| Formula | Space group | System | Theory | Remark | Result |
|---|---|---|---|---|---|
| hydrogen interstitial (H_i) in a-In-Ga-Zn-O with In:Ga:Zn = 3:2:1 | - | S2 (174-atom structural model) | HISS | a learned potential made the glass; the activation energy is too high, to judge by measurements | effective long-range hopping barrier with the deepest site as energy zero, charge +1 1.12 eV |
| the gas-phase dissociation Ru(MeCp)(dmpd) → Ru(MeCp) + dmpd | - | dmpd: 2,4-dimethylpentadienyl | r2SCAN-D4//ωB97X-D3(BJ) | not checked against measurements | 0 K bond dissociation energy 5.08 eV |
| the gas-phase dissociative electron attachment e⁻ + BH(NHMe)2 → BH(NHMe)⁻ + NHMe | - | - | ωB97M-V//ωB97X-D3(BJ) | not checked against measurements | 0 K thermochemical limit for the reaction 5.31 eV |
| Ni2Al3 | P-3m1, No. 164 | off-center N on the Al site, Al site with multiplicity 1 and Wyckoff letter a | r2SCAN + defect scattering theory | not checked against measurements | isotropic average of the dilute-limit defect resistivity per at.% 39.4 μΩ cm per at.%; Δρ_0,a/c in the dilute limit 28.4 μΩ cm per at.%; Δρ_0,c per at.% in the dilute limit 61.3 μΩ cm per at.% |
| *CH2CHCHCH → *CHCHCHCH + *H on C54-TiSi2(111) (Si-terminated) | - | - | rev-vdW-DF2 | not checked against measurements; the surface itself rearranges | reaction energy E_rxn, non-interacting separate adsorbates 0.13 eV |
| amorphous HfO2 with 6.7 OH per nm² | - | reaction O-H* + HfCp2Me2 → O-Hf(C5H5)2Me* + CH4 (HfCp2Me2 = bis(cyclopentadienyl)dimethylhafnium) at a full inhibitor layer of butanethiol (bound by BuSH + OH* → C4H9S* + H2O; 3.3 per nm²), 1.19 nm² cell, gas at 10 Pa | transition-state theory on optB88-vdW//r2SCAN+rVV10 | not checked against measurements; a spectator ligand has slipped on or left its metal; a surface atom is drawn up, over an unknown barrier; an unconfirmed saddle; one patch of a glass that a learned potential made; the separated products may be too high; with estimated vibrations | lg(r_net / s⁻¹) per site, competing pathways excluded, T = 150 °C -18.4; lg(r_net / s⁻¹) per site, competing pathways excluded, T = 250 °C -15.4; lg(r_net / s⁻¹) per site, competing pathways excluded, T = 350 °C -13.4 |
| N at the coincidence interface of Rh(111) with TiN(001) | - | one solute atom per 1.00 nm², matched at 16:11 surface cells, rotated by 4.3°, TiN strained by 2.4% and -0.8% | r2SCAN | not checked against measurements; an idealized interface, with no sites tried inside the TiN | ΔE_seg for the lowest-energy segregation site, bulk Rh interstitial reference (negative = attractive) -0.94 eV |
| Cu(110) surface carrying 11.2 adsorbed bromine atoms per nm², with no termination before adsorption | - | removal of one surface atom as CuBr2(g), 0.72 nm² slab cell | rev-vdW-DF2//r2SCAN+rVV10 | not checked against measurements; a rebuilt layer, which a real surface needn't reach; an upper bound | ΔE_removal at the most favorable site found, with any ligands drawn from the surface 1.47 eV |
| single NH3 molecule on suspended graphene with one H-terminated nanopore (one six-atom ring missing, one H on each of 6 rim atoms) | - | at the penetration transition state | r2SCAN+rVV10 | - | wavenumber of the guest's highest vibration in the harmonic approximation (sheet immobilised) 3615 cm^-1; harmonic vib. freq. of the guest (2nd highest, frozen host) 3577 cm^-1; 3rd highest harmonic normal-mode frequency of the guest with all host atoms frozen 3451 cm^-1; harmonic vibrational wavenumber ν̃ of the guest, 4th highest mode, host atoms frozen 1690 cm^-1; harmonic vibrational wavenumber ν̃ of the guest, 5th highest mode, host atoms frozen 1637 cm^-1; harmonic vibrational wavenumber ν̃ of the guest, 6th highest mode, host atoms frozen 1128 cm^-1 |
| the gas-phase ion-pair formation e⁻ + PO2I → POI⁺ + O⁻ + e⁻ | - | - | B2GP-PLYP-D3(BJ)//ωB97X-D3(BJ) | not checked against measurements | 0 K thermochemical limit for the reaction 13.18 eV |
| a-Si3N4 with an areal density of 4.3 per nm² for NH2 and 4.3 per nm² for NH | - | reaction [C5H7O2]* + Ru(EtCp)2 → EtCp* + [C5H7O2]Ru(EtCp) (Ru(EtCp)2 = bis(ethylcyclopentadienyl)ruthenium) at a full inhibitor layer of acetylacetone (enol) (bound by Hacac + NH2* → C5H7O2* + NH3; 3.4 per nm²), surface cell area 1.16 nm², p = 10 Pa | transition-state theory on rev-vdW-DF2//r2SCAN+rVV10 | not checked against measurements; from a constrained structure, not a true saddle; its edge-sharing tetrahedra may be unusually reactive; one patch of a glass that a learned potential made; the final products' energy is unknown; the slab has a lower form; with estimated vibrations | lg(r_net / s⁻¹) per site, competing pathways excluded, T = 150 °C -84.4; lg(r_net / s⁻¹) per site, competing pathways excluded, T = 250 °C -68.5; lg(r_net / s⁻¹) per site, competing pathways excluded, T = 350 °C -57.7 |
| N_O defect in amorphous InGaZnO4 with a low mass density of 4.75 g cm⁻³ | - | at an O site with original bond lengths of 1.95, 2.00 and 2.05 Å (Zn–O) and 2.06 Å (In–O) | HSE06 (relaxed in HSE06) | a learned potential made the glass; not checked against measurements, and a related check on crystals missed; one site in one model | (1+/0) charge transition level below the CBM 0.71 eV; (0/1-) charge transition level below the CBM 0.87 eV; (1+/1-) charge transition level above the VBM 1.85 eV; (1+/0) charge transition level above the VBM 1.93 eV; (0/1-) charge transition level above the VBM 1.77 eV |
| the gas-phase dissociation GaHI → GaI + H | - | - | CCSD(T)//ωB97X-D3(BJ) | not checked against measurements | 0 K bond dissociation energy 1.03 eV |
| N2H4* + O* → NH2NH* + OH* step on the (10-11) surface of Ru | - | - | optB88-vdW//rev-vdW-DF2 | the same calculation in rev-vdW-DF2 missed its lab check; the barrier may be too low, as DFT didn't follow the whole path | activation barrier from reactants adsorbed at infinite separation 0.55 eV |
| Si(100)-(2×1) with the dangling bond of every dimer atom saturated by one Br | - | surface Br atom (bonded to Si; level with the surface's top heavy atom; one of 8 alike) | r2SCAN+rVV10 | - | r(Br-Si) 2.22 Å |
| wurtzite-type AlN with gallium substituted on 12.5% and yttrium on 12.5% of the cation sites | - | zero external stress, random alloy modelled by one Al36Ga6Y6N48 SQS, no domain walls | r2SCAN | not checked against measurements | elastic tensor component C11 326 GPa; elastic tensor component C12 134 GPa; elastic tensor component C13 116 GPa; elastic tensor component C33 306 GPa; elastic tensor component C44 96 GPa |
| an adlayer of atomic O on Ni/Si-terminated NiSi(010) (axes b < a < c) | - | 1.16 nm² cell | rev-vdW-DF2 | - | work function at an adsorbate density of 0.9 nm⁻² 5.08 eV; average QTAIM (Bader) charge per adsorbate at 0.9 nm⁻² -1.57 e; work function at an adsorbate density of 3.5 nm⁻² 5.23 eV; average QTAIM (Bader) charge per adsorbate at 3.5 nm⁻² -1.58 e |
| amorphous Al2O3 film surface with an areal OH density of 7.2/nm² | - | reaction PhPO3H2 → PC6H6O3* + H* (PhPO3H2 = phenylphosphonic acid), in-plane cell area 1.11 nm² | rev-vdW-DF2//r2SCAN+rVV10 | not checked against measurements; one patch of a glass that a learned potential made; the slab has a lower form | ΔE, separated reactants → adsorbed products -2.38 eV |
| reaction HCl + Ga(OH)2(AsH2)(H2O) → AsH3 + GaCl(OH)2(H2O) in aqueous solution | - | 1 molar in pure water, molecules treated as undissociated, explicit solvent omitted | ωB97M-V/C-PCM//B3LYP-D4 | checked against only a few measurements | free-energy change ΔG from reactants to products at 25 °C -65.9 kJ/mol |
| O vacancy with added N near the amorphous Al2O3/amorphous InGa3Zn2O8 interface | - | 1.1 angstroms inside the InGa3Zn2O8 (amorphous) from interface 1 | TASK | one site in one model; shallow levels aren't counted; includes a wider rearrangement of the stack; its depth differs with its charge | stable defect charge at E_F − E_V = 0, with E_V that of a-InGa3Zn2O8 4 e; equilibrium charge state at E_F = E_C in a-InGa3Zn2O8 -1 e |
| vapor-phase conversion of Ru(C6H6) and N2O to RuO(C6H6) and N2 via oxygen transfer | - | - | ωB97M-V//ωB97X-D3(BJ) (ωB97X-V for some structures) | this method missed its lab check on activation energies; DFT didn't confirm the whole path | relative enthalpy of the triplet transition state for step 2 of 2 at 298 K (separated reactants = 0) -72.1 kJ/mol |
| amorphous In-Ga-Zn oxide (In:Ga:Zn = 3:1:2) | - | O atom (bonded to 3 In and 1 Zn; 3.43 Å from the defect) at an O vacancy (charge 0; the missing O was bonded to 3 In and 1 Zn; nearest metals Zn at 1.5 Å, In at 2.0 Å, In at 2.4 Å, In at 2.7 Å and In at 3.4 Å) | r2SCAN | not checked against measurements; a learned potential made the glass; includes a lasting rearrangement of the glass; with the core hole its sign may differ | O 1s BE shift (initial state only) vs. mean O BE of the defect-free film 0.21 eV; initial-state contribution to the O 1s binding energy shift, referenced to the same atom with no defect present 0.18 eV |
| a Si dangling bond (backed by one Ge, one O and one Si) near the interface of HfO2/SiO2 on Si0.5Ge0.5(001) strained to Si | - | 0.4 Å into the Si0.5Ge0.5 from interface 4, the lower (001) face of Si0.5Ge0.5 against SiO2, total charge 0, reaction: Si• + H2 → Si-H + H | HISS + transition-state theory with a kT/h prefactor | one path at one site in one model; the released atom ends up bonded, not free; the same calculation in HSE06 missed its lab check | log10(k_forward [s⁻¹]), ZPE included, at 125 °C 2.3; log10(k_forward [s⁻¹]), ZPE included, at 400 °C 6.9 |
| amorphous SiO2 with 4.1 OH per nm² | - | reaction [C2F3O2]* + HfCl4 → Cl* + [C2F3O2]HfCl3 at a full inhibitor layer of CF3COOH (bound by CF3COOH + OH* → C2O2F3* + H2O; 3.4 per nm²), less one molecule per cell,, 1.45 nm² cell, gas at 10 Pa | transition-state theory on HSE06-D3(BJ)//r2SCAN+rVV10 | not checked against measurements; one patch of a glass that a learned potential made; the slab has a lower form; with estimated vibrations | lg(r_net / s⁻¹) per site, competing pathways excluded, T = 150 °C -6.4; lg(r_net / s⁻¹) per site, competing pathways excluded, T = 250 °C -5.3; lg(r_net / s⁻¹) per site, competing pathways excluded, T = 350 °C -4.6 |